perovskite CsCdF3 / PBE / m_e*: 0.41 m_0
SnGeO3 in C2/c / PBE / m_e*: 0.40 m_0
ScGaN2 in P-4m2, under uniaxial strain of +3% in the [100] direction / PBEsol / m_e*: 0.29 m_0
Sr2CaMoO6 in Fm-3m, at p = 4.5 GPa / PBE / m_e*: 0.86 m_0
GaBiO4 in P3121 / PBE / m_e*: 0.40 m_0
HfZr2TiO8 in C222, -1% biaxial strain parallel to (001) / LDA / m_e*: 0.75 m_0
alpha-Si3N4 in P31c, under uniaxial strain of -2.4% in the [0001] direction / LDA / m_e*: 0.68 m_0; vs experiment: Si3N4 (amorphous): electron mass = 0.5 m_e (film, approximate value)
K2VNbO6 in Fm-3m / LDA (remark: doubtful) / m_e*: 0.37 m_0
SnSiO4 in P2 / r²SCAN / m_e*: 0.49 m_0
anatase TiO2, +1% biaxial strain parallel to (110) / PBEsol / m_e*: 0.57 m_0; vs experiment: unstrained TiO2 (anatase, I41/amd): electron mass = 1 m_e (approximate)
Sr2SeSO2 in Cc, +2% biaxial strain parallel to (001) / PBE+D4 / m_e*: 0.76 m_0
HfSi2O6 in C222, +2.4% shear strain between [100] and [001] / PBE / m_e*: 0.59 m_0
SnSiC2 in P-4m2, fixed GeSiC2 cell / LDA / m_e*: 0.30 m_0
Ga2Al3As5 in I-4m2 / AM05 / m_e*: 0.07 m_0
CdZnSSe in P3m1, +3.6% uniaxial strain along [0001] / PBEsol / m_e*: 0.08 m_0
GaN in P63/mmc / rev-vdW-DF2 / m_e*: 0.19 m_0; vs experiment: GaN (P63mc): electron mass = 0.21 m_e
Pb2LaNbO6 in C2/m / PBE / m_e*: 0.36 m_0
fluorite CdF2 in Fm-3m, under uniaxial strain of -3% in the [110] direction / vdW-DF-C09 / m_e*: 0.36 m_0; vs experiment: unstrained CdF2 (Fm-3m): electron mass = 0.4 m_e
Na4Br3Cl in Pm-3m / GLLB-SC / m_e*: 0.39 m_0
Sr2HfSnO6 in P4/mmm / PBEsol / m_e*: 0.32 m_0
MgCd5Se3Te3 in P3m1 / PBEsol / m_e*: 0.06 m_0
ScGe2SbS5 in P3m1 / LDA (remark: doubtful) / m_e*: 0.78 m_0
GeSi11 in C2, +1.5% shear strain between [100] and [010] / LDA (remark: doubtful) / m_e*: 0.37 m_0
HfZrSnS6 in P3m1 / PBE+D3(BJ) / m_e*: 0.54 m_0